DFT (LDA) gives RuCoNi2Si8 [P4/mmm, #123] a density of states within about 0.4 eV of the Fermi energy of 0.327 states/eV per atom.